{"formula": "non-crystalline SiO2 bearing 4.1 fluorine atoms per nm²", "case": "etch step (*O)2SiF2 + HCl(g) → (*O)SiClF2 + *OH (HCl breaking the Si-O back bond; once the site has reacted with 1 HF), reacting Si: initial d(Si-F) = 1.56, 1.57 Å, d(Si-O) = 1.60, 1.60 Å, 1.60 Å bond broken, 1.45 nm² supercell", "xc": "HSE06-D3(BJ)//r2SCAN+rVV10 with a CCSD(T) cluster correction", "remark": "not checked against measurements; one patch of a glass that a learned potential made; one site of one small amorphous model; the surface is metastable, as it has a lower form", "adsorption energy before reaction (negative if bound) [eV]": -0.25, "reaction energy (from the separated reactants to the product) [eV]": 0.26}